{"compound": "Cr2Mn", "space_group": "Cmcm", "system": "-0.8% biaxial strain in the (010) plane", "method": "PBEsol+DMFT", "largest persistent d-electron local moment in the paramagnet [Bohr magnetons]": 0.418, "maximum instantaneous local moment of a d shell [Bohr magnetons]": 1.995, "quasiparticle mass renormalisation": 1.378}
{"compound": "V₂CAs₂", "space_group": "C2/m, #12", "method": "PBEsol+DMFT", "largest persistent d-electron local moment in the paramagnet [Bohr magnetons]": 0.163, "maximum instantaneous local moment of a d shell [Bohr magnetons]": 1.796, "quasiparticle mass renormalisation": 1.160}
{"compound": "Nb₂CN", "space_group": "Cmc2₁, #36", "method": "PBEsol+DMFT", "largest persistent d-electron local moment in the paramagnet [Bohr magnetons]": 0.089, "maximum instantaneous local moment of a d shell [Bohr magnetons]": 1.628, "quasiparticle mass renormalisation": 1.084}
{"compound": "MnRu₂Sn", "space_group": "P4/mmm, #123", "method": "PBEsol+DMFT", "largest persistent d-electron local moment in the paramagnet [Bohr magnetons]": 3.519, "maximum instantaneous local moment of a d shell [Bohr magnetons]": 3.707}
{"compound": "Ti₃Ir₂CoAl₃", "space_group": "P6̄2m, #189", "method": "PBEsol+DMFT", "largest persistent d-electron local moment in the paramagnet [Bohr magnetons]": 0.327, "maximum instantaneous local moment of a d shell [Bohr magnetons]": 1.576, "quasiparticle mass renormalisation": 1.447}
{"compound": "MgScCo₄", "space_group": "F4̄3m, #216", "method": "PBEsol+DMFT", "largest persistent d-electron local moment in the paramagnet [Bohr magnetons]": 0.491, "maximum instantaneous local moment of a d shell [Bohr magnetons]": 1.498, "quasiparticle mass renormalisation": 1.880}
{"compound": "Ti6NiAs2", "space_group": "P-62m", "method": "PBEsol+DMFT", "largest persistent d-electron local moment in the paramagnet [Bohr magnetons]": 0.177, "maximum instantaneous local moment of a d shell [Bohr magnetons]": 1.655, "quasiparticle mass renormalisation": 1.238}
{"compound": "TiNi₂Al₃", "space_group": "P4/mmm, #123", "method": "PBEsol+DMFT", "largest persistent d-electron local moment in the paramagnet [Bohr magnetons]": 0.292, "maximum instantaneous local moment of a d shell [Bohr magnetons]": 1.660, "quasiparticle mass renormalisation": 1.238}